SiC (F-43m), N on C's site at the Si core of the 30° Shockley partial, Burgers vector 1/6⟨112⟩, line along ⟨110⟩, glide plane (111), core structure: glide set, with its core atoms paired along the line, one defect per 12.3 Å of line | HSE06 on r2SCAN geometries (remark: the same calculation in r2SCAN missed its lab check in Si) | binding energy to the dislocation (positive if they attract, Fermi level 0.77 eV above the valence band): 0.28 eV | binding energy to the dislocation (positive if they attract, Fermi level 2.23 eV above the valence band): 0.28 eV
PtAl2 (Fm-3m), Ga on Pt's site | r2SCAN meta-GGA (remark: not checked against measurements) | solution energy (against bulk Ga and bulk Pt): 2.29 eV
F interstitial in amorphous Ga-Zn-O (Ga:Zn = 1:1), site-averaged | HISS + transition-state theory with r2SCAN prefactors (remark: a learned potential made the glass; not checked against measurements; a lower hop is often missed; one hop doesn't show how mobile it is) | log10 of the lowest-barrier hop's rate per second (charge -1, F moves to another place, at 100 °C): -2.3 | log10 of the lowest-barrier hop's rate per second (charge -1, F moves to another place, at 250 °C): 2.1 | log10 of the lowest-barrier hop's rate per second (charge -1, F moves to another place, at 400 °C): 4.5
gas-phase ligand exchange between HfI$_4$ and SiCl$_4$ to form HfClI$_3$ and SiCl$_3$I | ωB97X-D3(BJ) | Hf-Cl distance (new bond in the first product): 2.31 Å | Hf-Cl Mayer bond order (new bond in the first product): 1.20 | Hirshfeld charge on the Hf in the first product: 0.45 e | Si-I distance (new bond in the second product): 2.39 Å | Si-I Mayer bond order (new bond in the second product): 1.24 | Hirshfeld charge on the Si in the second product: 0.29 e